DFT results

cubic Li₂S
functional: DFT (PBEsol)
single-crystal elastic constant C44: 34.18 GPa
Poisson's ratio (Hill): 0.184
aggregate compressional wave velocity VP: 7.176 km s⁻¹
transverse sound velocity vt of the polycrystalline aggregate: 4.464 km s⁻¹
Debye temperature (elastic): 593.0 K

AlNbTiC (space group P-6m2)
functional: SevenNet-l3i5 (machine-learned potential)
single-crystal elastic constant C44: 70.43 GPa
Poisson's ratio (Hill): 0.302
aggregate compressional wave velocity VP: 6.835 km s⁻¹
transverse sound velocity vt of the polycrystalline aggregate: 3.639 km s⁻¹
Debye temperature (elastic): 498.0 K